α-cristobalite SiO2(101) with 2.4 OSiMe3 and 2.4 OH per nm², gain peak (mostly the symmetric C-H stretch of CH3 bonded to Si) in the infrared difference spectrum (after less before, reacting groups only, field normal to the surface, 20 cm-1 line width) of the step O-H* + SiMe3(NMe2) → O-SiMe3* + HNMe2, 1.6 nm² cell | r2SCAN+rVV10 (remark: not checked against measurements; one of several forms of this termination; the product may have lower forms) | IR band strength gained per cell, quoted for a single line with the same peak height: 5.0 km/mol